Simulation summary

## SnGeSi2O8 (R3m)
rigid-ion Morse (force field) results
atomic volume: 20.6 Å³ per atom

## intermetallic Ni3Ga4 (C2/m), under +1.5% shear between [010] and [100]
DFT-PBEsol results
density of states within about 0.2 eV of the Fermi energy: 0.460 states/eV per atom
energy difference ΔE with respect to the unstrained lattice: 0.330 meV/atom
τ: 0.499 GPa

## CdZnP2S6 (C2), biaxially strained by -1% in the (001) plane
PBE+D3(BJ) results
calculated bandgap: 2.10 eV

## Se (P3_121), biaxially strained by -2% in the (0001) plane
DFT (LDA) results
energy difference ΔE with respect to the unstrained lattice: 3.297 meV/atom
⟨σ∥⟩ (tension positive): -1.059 GPa

## CrMnSTe (P3m1)
SevenNet-l3i5 (machine-learned potential) results
compression modulus: 63 GPa

## SnCdS2 (P4/mmm), +2% uniaxial strain along [100]
DFT (r2SCAN) results
density of states within about 0.2 eV of the Fermi energy: 0.157 states/eV per atom
Fermi-surface average of vF: 6.862 10⁵ m/s
energy difference ΔE with respect to the unstrained lattice: 1.611 meV/atom
uniaxial stress (tension positive): 1.324 GPa

## intermetallic TaNbBi2 (Imm2)
DFT-PBEsol results
mass density: 12.85 g/cm3
average nearest-neighbour interatomic distance: 2.850 Å
a: 3.774 Å
b: 3.832 Å
unit-cell edge length c: 12.37 Å
average Bi-site bond length (6 nearest neighbors): 2.856 Å

## SnZrF6 (tin zirconium fluoride), ultrathin sheet, +1% in-plane biaxial strain
DFT-PBE results
energy difference ΔE with respect to the unstrained lattice: 0.301 meV/atom
mean normal membrane stress (tension positive): 0.585 N/m

## TaTiC2 (tantalum titanium carbide) (P4/mmm)
optB88-vdW results
elastic stiffness c13: 125.4 GPa
elastic stiffness c33: 628.3 GPa
elastic stiffness c44: 191.0 GPa
Voigt-Reuss-Hill Poisson ratio ν_VRH: 0.205
isotropic aggregate VP: 7.676 km/s
polycrystalline transverse sound velocity: 4.673 km/s

## In3GaTe2Se2 (P3m1), uniaxial strain ε = -1.5% along [1-100]
PBE+D3(BJ) results
remark: without LO-TO splitting
highest Γ-point phonon frequency: 247 1/cm

## NbSi2C3 (I-4m2)
DFT (r2SCAN) results
atomic volume: 11.7 Å³ per atom

## PdS (palladium sulfide) (P4_2/mmc)
DFT-PBE results
compression modulus: 98 GPa

## hcp Co (P63/mmc), -1.6% biaxial strain in the (0001) plane
DFT-PBEsol results
lattice strain perpendicular to the (0001) planes: 0.878 %

## AgCuO (Cmme)
DFT-PBEsol results
a: 5.930 Å
mass density: 7.084 g/cm3
average nearest-neighbour interatomic distance: 1.907 Å

## BiIn2GaSe6 (bismuth indium gallium selenide) (R3)
HSE06@PBE results
calculated direct band gap: 1.492 eV

## ZrSnSi2O8 (Immm), biaxially strained by -4.5% in the (001) plane
DFT (r2SCAN) results
hole effective mass mh* harmonically averaged over directions: 1.605 mₑ